Computed values

SrLa3Ti4O12 [Pmm2], Cl_O defect (site 2 of 6), 1 in every 24 substituted | mBEEF | N(E) within ~0.4 eV of E_F 0.461 states/eV per atom
Sc2IrBiO8 [Cmmm], neutral Bi-on-Sc antisite, 24-atom cell, from the pure elements | r2SCAN+D3(BJ) (remark: not the ground state; doubtful: it includes the strain energy of another functional's geometry) | ΔE_f 7.19 eV
Y4As3Te [P63/mmc], Cl substituting for Te, 1 in 6 | DFT-LDA (remark: doubtful: it includes the strain energy of another functional's geometry) | energy of substitution -0.13 eV
Ba2Sr7, (10-11) film, about 10 Å thick ({811} on the underlying cubic axes) | DFT (PBEsol) | unit-cell parameter a 6.683 Å | unit cell dimension b 27.11 Å | average nearest-neighbour interatomic distance 4.001 Å | thickness between the outermost atoms 9.855 Å
Ba2YPdO6 [Fm-3m], neutral Pd vacancy, 40-atom cell | DFT (r2SCAN) | avg. 1NN radial relaxation around the defect (+ outward, − inward) 0.105 Å | greatest distance moved by any host atom 0.110 Å
BaAu2GaAl [Cmme], Ni_Au defect (4-fold site), 1 in every 12 substituted | DFT (PBEsol) | unit-cell parameter a 6.527 Å | unit cell dimension b 6.496 Å | lattice parameter c 10.31 Å | average distance from the impurity site to the 4 nearest atoms 2.454 Å | per-atom volume change ΔV/V_0 -1.219 %
Sc4HfTiNb2Ge4 [I-42m] | DFT (PBEsol) | N(E) within ~0.4 eV of E_F 0.771 states/eV per atom | mixing energy relative to Sc2TiNbGe2 and Sc2HfNbGe2 in the P-4m2 structure 4.744 meV/atom
Nb2TiVS6O2 [C2/m] | DFT (r2SCAN) | average distance between O and its 3 nearest neighbours 2.060 Å | average distance between S and its 3 nearest neighbours 2.448 Å
PdNiF6 [R-3], (11-20)-oriented surface, film 7.4 angstroms in thickness | r2SCAN+rVV10 | electron affinity χ 7.62 eV
CrPtPdNi [F222], Pd_Cr⁰ defect, 32-atom cell, μ_i = μ_i(pure element) | DFT (r2SCAN) (remark: doubtful: it includes the strain energy of another functional's geometry) | ΔE_f 0.77 eV
Hf4Zr2AlAs2 [Amm2] | PET-OMat-S (machine-learned potential) | V/N 19.9 Å³ per atom
NbAu4 [I4/mmm], (101)-oriented surface, film 5.7 angstroms in thickness | hybrid DFT (HSE06) | calculated band gap E_g 0.00 eV
SrMg2PtIn [I4mm] | optB86b-vdW | N(E) within ~0.4 eV of E_F 0.534 states/eV per atom
Cd3ZnS4 [R3m], (11-20)-oriented surface, film 4.0 angstroms in thickness | hybrid DFT (HSE06) | calculated minimum direct band gap 3.224 eV
Ba2PdAu3Zn4 [P-4m2], Ga_Au defect (4-fold site), 1 in every 12 substituted | DFT (PBEsol) | N(E) within ~0.4 eV of E_F 0.475 states/eV per atom
B2 CoFe, Mo_Fe defect, 1 in every 16 substituted | DFT (PBEsol) | energy of substitution 1.11 eV
Si2GeN4 [P2_1/m], V_N⁰ defect (site 2 of 4), 28 atoms per supercell | DFT (r2SCAN) (remark: doubtful) | total spin moment per cell 0.354 μB | maximum local spin moment 0.077 μB
AlCl3 [R-3], nanosheet, 2-layer stack | HLE17 | electron affinity χ 3.49 eV
La6Co2N [C2/m], (110)-oriented surface, film 14.9 angstroms in thickness | r2SCAN+rVV10+SOC | E_vac − E_F 2.64 eV
InBP2 [R3m], (11-20)-oriented surface, film 7.3 angstroms in thickness | hybrid DFT (HSE06) (remark: doubtful: this k-mesh is coarse for a metal) | ionization energy 5.49 eV
SnPtS2Se2 [Cm], nanosheet, 2-layer stack | r2SCAN+D3(BJ)-ATM+SOC (remark: doubtful) | electron affinity χ 4.61 eV
Ni3In [P63/mmc], (0001) surface, 10.4 Å film | MACE-MPA-0 (machine-learned potential) | surface energy per unit area 1.53 J/m2
CaMg14Zr [P4/mmm], Ca_Mg⁰ defect (site 4 of 5), 32-atom cell, μ_i = μ_i(pure element) | DFT (r2SCAN) | ΔE_f 0.30 eV
1T-TiSe2, Y_Ti defect, 1 in every 9 substituted | r2SCAN+D3(BJ) | energy of substitution -0.56 eV